{"compound": "tetragonal Ti4V5", "space_group": "#139", "method": "PET-OMat-S (machine-learned potential)", "lowest zone-centre optic mode frequency (negative when imaginary) [cm⁻¹]": 40.15}
{"compound": "trigonal AuPd2Te6", "space_group": "#162", "system": "P-31m-ordered, unlike-pair fraction 67%", "method": "OFR2", "electronic DOS in a window of about ±0.4 eV centered on the Fermi energy [states/eV per atom]": 0.513}
{"compound": "trigonal C5MoSi2Ti2", "space_group": "#156", "system": "P3m1-ordered, unlike-pair fraction 12%", "method": "PET-MAD-S 1.6 (machine-learned potential)", "bulk modulus K [GPa]": 185}
{"compound": "trigonal BaPd2Sb2Zr", "space_group": "#164", "system": "biaxially strained by -3% in the (0001) plane", "method": "LDA", "electronic DOS in a window of about ±0.2 eV centered on the Fermi energy [states/eV per atom]": 0.505}